monoclinic Ag4In2Sr3 in #12 | r²SCAN | elastic constant (C11): 58.1 GPa | elastic constant (C12): 38.0 GPa | elastic constant (C13): 29.8 GPa | elastic constant (C22): 74.0 GPa | elastic constant (C23): 30.1 GPa | elastic constant (C33): 60.0 GPa
triclinic In2(SO4)3·5H2O in #2 | r²SCAN+rVV10 | elastic constant (C11): 44.6 GPa | elastic constant (C12): 25.8 GPa | elastic constant (C13): 23.2 GPa | elastic constant (C22): 60.3 GPa | elastic constant (C23): 22.9 GPa | elastic constant (C33): 55.9 GPa
monoclinic P2PdSc6Se3 in #12 | r²SCAN | elastic constant (C44): 72.9 GPa | elastic constant (C55): 41.4 GPa | elastic constant (C66): 39.1 GPa | elastic constant (C15): 14.8 GPa | elastic constant (C25): -7.5 GPa | elastic constant (C35): -9.7 GPa
orthorhombic sodium tellurate in #60 | r²SCAN | elastic constant (C44): 46.1 GPa | elastic constant (C55): 18.6 GPa | elastic constant (C66): 32.3 GPa
tetragonal holmium oxychloride in #129 | r²SCAN | elastic constant (C11): 182 GPa | elastic constant (C12): 58.2 GPa | elastic constant (C13): 64.1 GPa | elastic constant (C33): 69.1 GPa | elastic constant (C44): 33.9 GPa | elastic constant (C66): 74.1 GPa
La2Pt2Ag3 in C2/m | r²SCAN | elastic constant (C46): 5.3 GPa
monoclinic copper(II) hypophosphite in #14 | r²SCAN+rVV10 | elastic constant (C44): 25.8 GPa | elastic constant (C55): 10.9 GPa | elastic constant (C66): 9.4 GPa | elastic constant (C15): 1.7 GPa | elastic constant (C25): 5.7 GPa | elastic constant (C35): -5.8 GPa
monoclinic Ba5S6Sn in #12 | r²SCAN+rVV10 | elastic constant (C46): 13.5 GPa
triclinic C20H44Li2N4 in #2 | r²SCAN+rVV10 | elastic constant (C45): -0.5 GPa | elastic constant (C46): -0.7 GPa | elastic constant (C56): 2.3 GPa
orthorhombic Ga2MoTi3 in #65 | r²SCAN | elastic constant (C11): 235 GPa | elastic constant (C12): 79.2 GPa | elastic constant (C13): 129 GPa | elastic constant (C22): 269 GPa | elastic constant (C23): 107 GPa | elastic constant (C33): 207 GPa
Ba3In2Al2 in C2/m | r²SCAN | elastic constant (C44): 25.7 GPa | elastic constant (C55): 21.1 GPa | elastic constant (C66): 9.4 GPa | elastic constant (C15): 1.2 GPa | elastic constant (C25): -0.6 GPa | elastic constant (C35): 10.4 GPa
cubic SnZr7 in #225 | r²SCAN | elastic constant (C11): 120 GPa | elastic constant (C12): 86.1 GPa | elastic constant (C44): 62.0 GPa
rhombohedral CuIn4Pd2 in #166 | r²SCAN | elastic constant (C11): 92.3 GPa | elastic constant (C12): 80.9 GPa | elastic constant (C13): 74.7 GPa | elastic constant (C33): 122 GPa | elastic constant (C44): 29.2 GPa | elastic constant (C14): 1.6 GPa
orthorhombic Ba3CaS4 in #65 | r²SCAN+rVV10 | elastic constant (C44): 20.9 GPa | elastic constant (C55): 45.0 GPa | elastic constant (C66): 21.2 GPa
BaMg5As4 in P-3m1 | r²SCAN | elastic constant (C11): 93.6 GPa | elastic constant (C12): 44.4 GPa | elastic constant (C13): 27.0 GPa | elastic constant (C33): 99.9 GPa | elastic constant (C44): 30.2 GPa | elastic constant (C14): -9.2 GPa
orthorhombic AgGa2Sr in #63 | r²SCAN | elastic constant (C44): 26.1 GPa | elastic constant (C55): 40.1 GPa | elastic constant (C66): 27.1 GPa
tetragonal BiNNiSr2 in #123 | r²SCAN | elastic constant (C11): 99.0 GPa | elastic constant (C12): 30.1 GPa | elastic constant (C13): 28.7 GPa | elastic constant (C33): 231 GPa | elastic constant (C44): 29.8 GPa | elastic constant (C66): 31.2 GPa
double perovskite DyO6SbSr2 | r²SCAN | elastic constant (C44): 79.4 GPa | elastic constant (C55): 71.6 GPa | elastic constant (C66): 92.2 GPa | elastic constant (C15): -0.9 GPa | elastic constant (C25): 5.5 GPa | elastic constant (C35): -6.6 GPa
monoclinic AlB12C2 in #8 | r²SCAN | elastic constant (C11): 498 GPa | elastic constant (C12): 55.7 GPa | elastic constant (C13): 93.4 GPa | elastic constant (C22): 574 GPa | elastic constant (C23): 99.9 GPa | elastic constant (C33): 534 GPa
Y2RhPtIn4 in Amm2 | r²SCAN | elastic constant (C11): 117 GPa | elastic constant (C12): 96.9 GPa | elastic constant (C13): 72.6 GPa | elastic constant (C22): 143 GPa | elastic constant (C23): 73.5 GPa | elastic constant (C33): 143 GPa
monoclinic Ag2AlLa8 in #12 | r²SCAN | elastic constant (C46): -2.3 GPa
monoclinic C2H6CsF2Ga in #15 | r²SCAN+rVV10 | elastic constant (C11): 17.8 GPa | elastic constant (C12): 5.9 GPa | elastic constant (C13): 6.6 GPa | elastic constant (C22): 17.5 GPa | elastic constant (C23): 5.0 GPa | elastic constant (C33): 33.9 GPa
orthorhombic BaEu2NiO5 in #71 | r²SCAN+U | elastic constant (C11): 258 GPa | elastic constant (C12): 61.5 GPa | elastic constant (C13): 96.9 GPa | elastic constant (C22): 247 GPa | elastic constant (C23): 69.0 GPa | elastic constant (C33): 239 GPa
orthorhombic Ba4Ir2O10Rh in #36 | r²SCAN | elastic constant (C44): 48.5 GPa | elastic constant (C55): 46.1 GPa | elastic constant (C66): 39.5 GPa